1. 4H-silicon carbide, complex of a nitrogen-on-carbon substitution and a vacant silicon site (N_C–Va_Si), at the h site of C and the k site of Si, spin moment 1 μB in charge state 0 and 2 μB in charge state -1: HISS (remark: may be a broken-symmetry spin state; such values missed their lab check) E_rel (q = 0, from the q = -1 geometry) 0.40 eV, S (q = 0, from the q = -1 geometry) 5.7, effective phonon energy at charge 0, 0/-1 configuration coordinate 62 meV, E_rel (q = -1, from the q = 0 geometry) 0.32 eV, S (q = -1, from the q = 0 geometry) 4.7, effective phonon energy at charge -1, 0/-1 configuration coordinate 58 meV